First-principles data

Q: What does HISS give for N_O near the a-Al2O3/a-InGa3Zn2O8 interface (1.1 Å from interface 1 in a-InGa3Zn2O8, coordinated by 2 Ga and 1 In) (remark: one site in one model; shallow levels aren't counted; includes a wider rearrangement of the stack; a more oxidized form may be more stable; its depth differs with its charge)?
A: The preferred charge state for a Fermi level at the valence band top of amorphous InGa3Zn2O8 is 5 e and the equilibrium defect charge in the n-type limit, EF = EC of amorphous InGa3Zn2O8 is -1 e.

Q: What does HISS give for Zn_Hf near the a-HfO2/a-InGa3Zn2O8 interface (d = 5.6 Å from interface 2 into a-HfO2, local coordination 7 × O) (remark: one site in one model; shallow levels aren't counted; includes a wider rearrangement of the stack)?
A: The preferred charge state for a Fermi level at the valence band top of amorphous InGa3Zn2O8 is 2 e and the equilibrium defect charge in the n-type limit, EF = EC of amorphous InGa3Zn2O8 is -2 e.